Computed values

r2SCAN with HSE06 band edges predicts that ZnO (0001) contacted by NbAu2 (remark: this method failed its lab check) has an n-type Schottky barrier of -0.61 eV and a p-type Schottky barrier of 3.11 eV.

r2SCAN with HSE06 band edges gives 3C-SiC (001) contacted by In (remark: this method failed its lab check) an n-type Schottky barrier of 0.43 eV and a p-type Schottky barrier of 1.79 eV. In the lab, In on SiC (6H) shows a Schottky barrier for electrons of 0.84 eV (300 K, n-type, I-V).